First-principles data

1. Si0.5Ge0.5(100)-(2×1), with one H on each dimer atom, then modified (added HCl: 2.4 per nm²), recoil ejection of GeH2 from the surface, kick along the outward normal to the group GeH2 as a whole, which has 2 Ge-Ge bonds to the surface and whose Ge lies 3.11 Å below the highest atom, 1.22 nm² cell at 0 K, one trajectory after a recoil of 5.174 eV: r2SCAN molecular dynamics pull-back force on GeH2 at 248.9 fs 0.03 eV/Å, pull-back force on GeH2 at 304.2 fs 0.03 eV/Å, pull-back force on GeH2 at 359.31 fs 0.02 eV/Å